DFT results

compound & space group & method & V (MLIP-relaxed) [Å^3/atom] & energy of formation from structural optimisation using only a machine-learning force field [eV atom⁻¹] & energy above hull after MLIP-only relaxation [meV per atom] \\
\hline
Ga2Ti4N3 & P-3m1 & a learned potential, which relaxed it where DFT didn't & 11.84 & -1.310 & 58 \\
BaInN & C2/m, #12 & a learned potential, which relaxed it where DFT didn't & 25.70 & -0.466 & 78 \\
NaVTeO6 & P3 & a learned potential, which relaxed it where DFT didn't & 12.38 & -1.733 & 59 \\
AlCu$_2$ & I4/mmm, #139 & a learned potential, which relaxed it where DFT didn't & 12.45 & -0.197 & 5 \\